DFT results

Within harmonic transition-state theory on rev-vdW-DF2, the elementary step Ir(CH2CHCH2)3* + * → Ir(CH2CHCH2)2* + CH2CHCH2* on Ir(100) (remark: this method missed its lab check on barriers) is found to have a log₁₀ of the forward rate constant kf (s⁻¹) at 200 °C of 6.7, a log₁₀ of the forward rate constant kf (s⁻¹) at 300 °C of 7.8, a log₁₀ of the forward rate constant kf (s⁻¹) at 400 °C of 8.6, a lg(k_rev/s⁻¹) at 300 °C, site-normalised, unit coverages of -28.7 and a log10 of the reactive sticking probability at 300 °C of 0.0.

HCO* → CH* + O* on Si/Ti-terminated Ti5Si3(0001) was studied in harmonic transition-state theory on rev-vdW-DF2 (remark: this method missed its lab check on barriers; the program warned about an electronic state), where its log₁₀ of the forward rate constant kf (s⁻¹) at 200 °C equals 9.2, its log₁₀ of the forward rate constant kf (s⁻¹) at 300 °C equals 10.0 and its log₁₀ of the forward rate constant kf (s⁻¹) at 400 °C equals 10.5.

the reaction Si2H6* → SiH3SiH2* + H* on Si-terminated PtSi(011) (axes b < a < c) precovered with 4.4 PF3 per nm² (1.58 nm² cell) was studied in harmonic transition-state theory on RPBE//rev-vdW-DF2 (remark: the layer rearranges into a lower form than its reference; the layer has a lower arrangement that the search missed; the barrier may be too high, as the path starts above the reactants' lowest state; counts from the reactant's rearranged layer; the top may be too high, as its layer is in a higher form than the reactant's; the search may have missed a lower arrangement of the layer; the reactant is unbound in this method, so this means little), where its log₁₀ of the forward rate constant kf (s⁻¹) at 200 °C equals -11.6, its log₁₀ of the forward rate constant kf (s⁻¹) at 300 °C equals -7.6 and its log₁₀ of the forward rate constant kf (s⁻¹) at 400 °C equals -4.8.

the reaction Ru(CH2CHCHCH2)(PhEt)* + O* → Ru(cyclo[C(CH2CH2)CHCHCHCHCH])(CH2CHCHCH2)* + OH* on Ru(10-15) precovered with 5.9 O per nm² (1.69 nm² cell, PhEt: ethylbenzene) was studied in harmonic transition-state theory on RPBE//rev-vdW-DF2 (remark: the layer rearranges into a higher form than its reference, and a lower one may exist; the search may have missed a lower arrangement of the layer; may be too fast, as any rise to the separated fragments isn't counted; further bonds break past the saddle), where its 200 °C forward rate constant per site at unit coverages, log10(k/s⁻¹) equals -8.8, its 300 °C forward rate constant per site at unit coverages, log10(k/s⁻¹) equals -5.2 and its 400 °C forward rate constant per site at unit coverages, log10(k/s⁻¹) equals -2.7.